First-principles data

low-density amorphous InGaZnO4 (4.75 g/cm³), Ga atom (bonded to 4 O; 3.95 Å from the defect) at an O vacancy holding one H (charge -1; as H on metal; the missing O was bonded to 3 In; nearest metals In at 2.0 Å, In at 2.2 Å, In at 2.3 Å, Ga at 3.2 Å and Zn at 3.6 Å); LAK on r2SCAN geometries (remark: such values missed their lab check; a learned potential made the glass; it may ionize in a larger cell; metals trap two of the electrons, and in HSE06 such forms are almost never as stable as charge +1); C_Q(⁷¹Ga): -7.9 MHz